Computed values

Formula	Symmetry	Theory	Remark	Result
InAgAuY	F-43m, no. 216	PET-OMat-S (machine-learned potential)	-	lowest Γ-point phonon frequency excluding acoustic modes (imaginary reported as negative) 71.76 cm^-1
Ir3CoW2	R-3m, no. 166	SevenNet-0 (machine-learned potential)	not the ground state	lowest Γ-point phonon frequency excluding acoustic modes (imaginary reported as negative) -70.81 cm^-1
AlIn4PAs4	Imm2, no. 44	GGA-PBEsol	-	lowest Γ-point phonon frequency excluding acoustic modes (imaginary reported as negative) 43.16 cm^-1
Al3TaW2	Cmmm, no. 65	r²SCAN	-	lowest Γ-point phonon frequency excluding acoustic modes (imaginary reported as negative) 96.93 cm^-1
PBiO5	C2/c, no. 15	PET-OMat-S (machine-learned potential)	-	lowest Γ-point phonon frequency excluding acoustic modes (imaginary reported as negative) 78.69 cm^-1
Ca3Al2Te6	R3	GGA-PBEsol	-	lowest Γ-point phonon frequency excluding acoustic modes (imaginary reported as negative) 37.92 cm^-1
Ni7Mn	Fm-3m, no. 225	SevenNet-l3i5 (machine-learned potential)	-	lowest Γ-point phonon frequency excluding acoustic modes (imaginary reported as negative) 107.4 cm^-1
AuZrBeLi	F-43m, no. 216	GGA-PBEsol	-	lowest Γ-point phonon frequency excluding acoustic modes (imaginary reported as negative) 187.4 cm^-1; birefringence (ne − no) 0.000